First-principles data

HSE06 hybrid DFT run on an N dangling bond (backed by three Ga) with S in place of the N near the interface of SiO2 on the polar faces of Al0.25Ga0.75N, 1.1 Å into the Al0.25Ga0.75N from interface 2, the N face, (000-1), of Al0.25Ga0.75N against SiO2 (remark: one site in one model; one charge is only metastable; the carrier is trapped on other atoms nearby; this method missed its lab check) finished: transition level above valence band of Al0.25Ga0.75N (+2/+1) = -0.17 eV
HISS run on H_i near the Al2O3/Al0.25Ga0.75N(0001) interface, 5.0 Å into the Al0.25Ga0.75N from interface 2, the N face, (000-1), of Al0.25Ga0.75N against Al2O3, bonded to 1 N at charge +1, bonded to 2 Al + 1 Ga at charge -1 (remark: one site in one model; one charge is only metastable; the same calculation in HSE06 missed its lab check) finished: transition level above valence band of Al0.25Ga0.75N (+1/0) = 5.13 eV